DFT results

- a-Al2O3 with an OH site density of 7.2 sites/nm², reaction O-H* + MoO2Cl2 → O-MoO2Cl* + HCl at a full inhibitor layer of acetylacetone (enol) (bound by Hacac + OH* → C5H7O2* + H2O; 3.6 per nm²), less one molecule per cell,, simulation cell cross-section 1.11 nm²: r2SCAN+rVV10 (remark: not checked against measurements; one patch of a glass that a learned potential made; the slab has a lower form; the top may be a constrained point on the way into the layer) transition-state energy (relative to the separated reactants) -0.19 eV
- a-Si3N4 with an areal density of 4.3 per nm² for NH2 and 4.3 per nm² for NH, reaction N-H* + HfCl4 → N-HfCl3* + HCl at a full inhibitor layer of methanesulfonic acid (bound by MeSO3H + NH2* → CH3SO3* + NH3; 3.4 per nm²), less one molecule per cell,, simulation cell cross-section 1.16 nm²: optB88-vdW//r2SCAN+rVV10 (remark: not checked against measurements; an unconfirmed saddle; its edge-sharing tetrahedra may be unusually reactive; one patch of a glass that a learned potential made; the slab has a lower form) transition-state energy (relative to the separated reactants) 0.01 eV, activation barrier (from the adsorbed state) 1.24 eV, shift of the transition-state energy by the inhibitor (inhibited less uninhibited surface, each at its best site) 1.23 eV
- α-cristobalite SiO2(101) at a single-silanol coverage of 4.9 groups/nm², etch step (*O)3HfF + HCl(g) → (*O)2HfClF···*OH (HCl adding across the Hf-O back bond; Hf in place of the reacting Si atom), supercell cross-section 1.63 nm²: HSE06-D3(BJ)//r2SCAN+rVV10 (remark: r2SCAN+rVV10 missed its lab check on barriers) transition-state energy (relative to the separated reactants) -0.17 eV, reverse barrier 0.51 eV
- bare W(110), reaction C2H5O* + H2O → EtOH + OH* at a full inhibitor layer of ethanol (bound by EtOH → C2H5O* + ½ H2; 6.7 per nm²), 1.48 nm² cell: RPBE//r2SCAN+rVV10 (remark: r2SCAN+rVV10 missed its lab check on layers' densities and losses) transition-state energy (relative to the separated reactants) 0.29 eV, reaction energy (from the separated reactants to the separated products) -1.23 eV
- bare TiN(100) slab, reaction [CH3O]* + Mo(PhEt)2 → [CH3O]Mo(PhEt)* + PhEt (Mo(PhEt)2 = bis(ethylbenzene)molybdenum) at a full inhibitor layer of trimethoxy(propyl)silane (bound by Si(nPr)(OMe)3 → SiC5H13O2* + CH3O*; 1.7 per nm²), less one molecule per cell,, simulation cell cross-section 1.78 nm²: r2SCAN+rVV10 (remark: not checked against measurements; from a constrained structure, not a true saddle; its electronic state is in doubt) transition-state energy (relative to the separated reactants) 1.58 eV, activation barrier (from the adsorbed state) 2.57 eV
- clean ruthenium (0001) surface, reaction Ru(tmm)(CO)3 → Ru(tmm)(CO)3* (between the inhibitors; Ru(tmm)(CO)3 = tricarbonyl(trimethylenemethane)ruthenium) at a full inhibitor layer of pivalic acid (bound by tBuCOOH → C5H9O2* + ½ H2; 3.8 per nm²), less one molecule per cell,, simulation cell cross-section 1.57 nm²: rev-vdW-DF2//r2SCAN+rVV10 (remark: not checked against measurements; the inhibitors move aside, over an unknown barrier; the top may be a constrained point on the way into the layer) transition-state energy (relative to the separated reactants) 0.29 eV, activation barrier (from the adsorbed state) 0.72 eV
- a-HfO2 with an OH site density of 6.7 sites/nm², reaction O-H* + Hf(MeCp)2Me(OMe) → O-Hf(MeCp)2(OMe)* + CH4 (Hf(MeCp)2Me(OMe) = methoxo(methyl)bis(methylcyclopentadienyl)hafnium) at a full inhibitor layer of acetylacetone (enol) (bound by Hacac + OH* → C5H7O2* + H2O; 3.3 per nm²), less one molecule per cell,, simulation cell cross-section 1.19 nm²: HSE06-D3(BJ)//r2SCAN+rVV10 (remark: not checked against measurements; an unconfirmed saddle; one patch of a glass that a learned potential made) transition-state energy (relative to the separated reactants) 1.14 eV, activation barrier (from the adsorbed state) 2.07 eV, shift of the transition-state energy by the inhibitor (inhibited less uninhibited surface, each at its best site) 1.80 eV
- clean molybdenum (110) surface, reaction Mo(CO)6 → Mo(CO)5* + CO* at a full inhibitor layer of (dimethylamino)trimethylsilane (bound by SiMe3(NMe2) → SiC5H14N* + ½ H2; 2.0 per nm²), simulation cell cross-section 1.54 nm²: rev-vdW-DF2//r2SCAN+rVV10 (remark: not checked against measurements; from a constrained structure, not a true saddle; the inhibitors move aside, over an unknown barrier; the top may be a constrained point on the way into the layer) transition-state energy (relative to the separated reactants) 0.58 eV, shift of the transition-state energy by the inhibitor (inhibited less uninhibited surface, each at its best site) 5.21 eV